First-principles data

When AlNbO4 (space group No. 15) is calculated with GGA-PBEsol, the mean Al-site bond distance (CN = 8) is 2.182 Å.